## gaseous MnBr(CO)3, name: bromotricarbonylmanganese
binary-encounter-Bethe (BEB) theory on G0W0 levels//ωB97X-D3(BJ) results
remark: not checked against measurements
electron-impact total ionization cross section (TICS) at 10 eV: 0.134 Å²
electron-impact total ionization cross section (TICS) at 12 eV: 0.819 Å²
electron-impact total ionization cross section (TICS) at 15 eV: 2.10 Å²
electron-impact total ionization cross section (TICS) at 20 eV: 4.79 Å²
electron-impact total ionization cross section (TICS) at 30 eV: 9.64 Å²
electron-impact total ionization cross section (TICS) at 50 eV: 14.2 Å²